Computed values

At the r2SCAN+SOC level, orthorhombic ZrTiN (zirconium titanium nitride) (Pmmn, orthorhombic) shows a cell volume per atom of 14.5 A^3/atom.
According to r²SCAN, a neutral silicon vacancy defect (Vac_Si) (site 1 of 3) in tetragonal Ca₂CoPt₃Si₄ (calcium cobalt platinum silicide) (P4̄m2, tetragonal) (relative to the pure elements, supercell of 30 atoms) has an E_form of 1.30 eV.
According to HSE, manganese substituting for ruthenium (Mn_Ru) in hexagonal RuI₃ (ruthenium iodide) (P6₃/mcm, hexagonal) (on 1 of 6 sublattice sites) has a net spin magnetic moment per cell of 1.002 μ_B and a largest local magnetic moment (spin contribution) of 4.318 μ_B.
According to HISS, Ta substituting for In in chalcopyrite AgInS2 (I-42d) (1 in 8) has a calculated maximum bandgap in the neighbourhood of the Fermi energy of 1.512 eV, a calculated occupied-unoccupied gap of 0.152 eV, a net spin magnetic moment per cell of 2 μ_B and a largest local magnetic moment (spin contribution) of 1.055 μ_B. When undoped AgInS2 (chalcopyrite, I-42d) is measured, the band gap is 1.9 eV (298 K, low-temperature form).